Computed values

1. (111) surface of silicon with one H atop every top-layer Si atom, etch step (*Si)2SiCl2 → the surface without it + SiCl2(g) (SiCl2 leaving; once the site has reacted with 1 HCl), 1.15 nm² slab cell: r2SCAN+rVV10 zero-point contribution to ΔE_rxn to the separated products -0.10 eV